Calculated properties

Task: estimate the r2SCAN meta-GGA result for Co6Pt12Cu (R-3).
Answer: mean Bader charge (Co) 0.62 e, mean Bader charge (Pt) -0.35 e and mean Bader charge (Cu) 0.45 e

Task: estimate the r2SCAN meta-GGA result for CaLaCuS3 (Pnma).
Answer: mean Bader charge (Ca) 1.54 e, mean Bader charge (La) 1.89 e, mean Bader charge (Cu) 0.41 e and mean Bader charge (S) -1.28 e

Task: estimate the r2SCAN meta-GGA result for Pd3SbTe (Pmc21).
Answer: mean Bader charge (Pd) -0.23 e, mean Bader charge (Sb) 0.54 e and mean Bader charge (Te) 0.14 e

Q: What does r2SCAN meta-GGA give for Sc5Ni2Ir (I4/mcm)?
A: The mean Bader charge (Sc) is 1.43 e, the mean Bader charge (Ni) is -1.85 e and the mean Bader charge (Ir) is -3.44 e.